Computed values

Within HSE06-D3//r2SCAN+rVV10, (di-sec-butylamino)silane adsorbed on α-cristobalite SiO2(101) with 4.9 single silanols per nm² (0.61 intact molecules per nm²) (remark: the same calculation in r2SCAN+rVV10 missed its lab check) is found to have an energy of adsorption, negative when adsorption is favorable of -0.80 eV.